When IrPSe (space group Pbca) is calculated with r2SCAN meta-GGA, the elastic constant (C44) is 81.2 GPa, the elastic constant (C55) is 98.7 GPa and the elastic constant (C66) is 98.7 GPa.
When Pt7Ge (space group Fm-3m) is calculated with r2SCAN meta-GGA (remark: metallic, and in good metals electrons carry most of the heat), the bulk over shear modulus is 5.46, the longitudinal sound speed is 3.99 km/s, the transverse sound speed is 1.53 km/s, the mean sound speed is 1.73 km/s, the Debye temperature is 208 K and the minimum lattice thermal conductivity is 0.64 W/(m K).